Q: What does HSE06 give for orthorhombic ordered Ba0.5Sr0.5ZrO3 in Pmma (2/2 superlattice)?
A: The computed VBM–CBM gap is 4.70 eV.

Q: What does MACE-MPA-0 (machine-learned potential) give for monoclinic ScGaAl2O6 in Cm (1/1 superlattice)?
A: The atomic volume is 10.9 Å³/atom.

Task: estimate the HSE06 result for a 2D sheet of CoCl2 (bilayer, one layer rotated by 180°, Cl over deeper-lying Cl).
Answer: maximum spin magnetic moment on a single atom 2.632 μ_B

Task: estimate the PBEsol result for orthorhombic ordered Cs0.5Rb0.5O in Pmmn (3/3 superlattice).
Answer: directionally averaged hole effective mass (harmonic mean) 2.319 m_0

Q: What does LDA give for a 2D sheet of MoSTe (2L, θ = 180°, S-over-hollow registry) (remark: doubtful)?
A: The electron affinity is 3.55 eV.

Q: What does PBEsol give for trigonal IrPt2Cu3 in P3m1?
A: The net magnetic moment μ is 0.07 μB/atom.

Task: estimate the LAK result for BaCaZrNbO6 in Cm (1 + 1 superlattice) (remark: doubtful).
Answer: average DOS within approximately ±0.4 eV of the Fermi level 0.216 states/eV per atom

Q: What does PBE give for trigonal NbWS2Te2 in P3m1?
A: The computed VBM–CBM gap is 0.00 eV.